Simulation summary

According to r²SCAN on HSE06 geometries, the Zn_Al–C_O complex in alpha-aluminium oxide (space group R-3c) (charge +2, spin 1/2, about C1 symmetry, nucleus: O with 1 C at 1.41 Å and 2 Al at 1.88 to 1.98 Å, 1.41 Å from the atom with the most spin) (remark: in a test radical the isotropic part was over 25% off the all-electron value) has a ¹⁷O isotropic hyperfine coupling constant of -17.2 MHz and an anisotropic ¹⁷O hyperfine coupling constant b (A∥ = a + 2b) of -14.7 MHz. At the DD-PBE0 on HSE06 geometries level, the Te_O defect in alpha-quartz silicon(IV) oxide (charge +1, spin 1/2, about C1 symmetry, nucleus: O with 2 Si at 1.61 to 1.62 Å, 2.97 Å from the atom with the most spin) shows a ¹⁷O isotropic hyperfine coupling constant of -6.12 MHz, an anisotropic ¹⁷O hyperfine coupling constant b (A∥ = a + 2b) of -1.86 MHz, a quadrupolar coupling constant χ of oxygen-17 of -5.65 MHz and a N↑ − N↓ in the atom's Voronoi cell of 0.014 electrons. According to PBEsol on HSE06 geometries, Na on Mg's site next to a vacancy of O in MgO (space group Fm-3m) (charge 0, spin 1/2, about C4v symmetry, nucleus: O with 6 Mg at 2.09 to 2.13 Å, 2.09 Å from the atom with the most spin, mean of 4 alike) has a ¹⁷O isotropic hyperfine coupling constant of -18.0 MHz, an anisotropic ¹⁷O hyperfine coupling constant b (A∥ = a + 2b) of -3.14 MHz and a N↑ − N↓ in the atom's Voronoi cell of 0.023 electrons. At the r²SCAN on HSE06 geometries level, the N_i–Sn_Hf complex in m-hafnium dioxide (charge +2, spin 1/2, about C1 symmetry, nucleus: O with 4 Hf at 2.08 to 2.25 Å, 2.41 Å from the atom with the most spin) (remark: in a test radical the isotropic part was over 25% off the all-electron value) shows a ¹⁷O isotropic hyperfine coupling constant of -12.5 MHz and an anisotropic ¹⁷O hyperfine coupling constant b (A∥ = a + 2b) of -3.65 MHz.